compound, case, functional, electron work function [eV]
L21 Pd2ZrAl, "(111) surface, Zr-terminated, with Pd beneath", DFT (r2SCAN), 2.7